Computed values

We ran PBEsol on the band of the antisymmetric N-H stretch of hydrogen-bonded NH2 bonded to Si (one mode per cell) at the reacting site after the step N-H* + Hf(NEtMe)4 → N-Hf(NEtMe)3* + HNEtMe on low-cristobalite SiO$_2$(101) (NH$_2$ coverage: 4.9 nm⁻²) (slab model with a cell area of 1.6 nm²) (remark: not checked against measurements; one of several forms of this termination; the product may have lower forms) and found that its surface-normal component of the infrared intensity per cell is 51 km/mol.

When the reaction O-H* + HfCp2Me2 → O-Hf(C5H5)2Me* + CH4 (HfCp2Me2 = bis(cyclopentadienyl)dimethylhafnium) on β-Si3N4(0001) with 6.0 OH and 6.0 NH per nm² (1.50 nm² cell) is calculated with HSE06-D3(BJ)//r²SCAN+rVV10 (remark: r2SCAN+rVV10 missed its lab check on barriers; the slab has a lower form), the activation energy from the adsorbed state is 0.46 eV and the E$_{TS}$ − E(separated reactants) is -0.32 eV.

When Zn(C2H5) adsorbed on Cu(111) is calculated with rev-vdW-DF2 (remark: this method missed its lab check), the E$_{form}$ (ref. Zn(s), CH$_4$(g), H$_2$(g)) is 1.05 eV.

When a free-standing (011) film of 8 cation layers cut from polar orthorhombic (Pca21) ZrO2 (polar axis c, with 1 × (O replaced by NH) on each face per 38 Å² cell, faces named by its polarization as cut) is calculated with r²SCAN+rVV10 (remark: not checked against measurements; the film left that phase as it relaxed, and what it became depends on the search), the cation layer 7–8 spacing change vs. bulk (layer 1 at the positive polar face) is -34.6 %.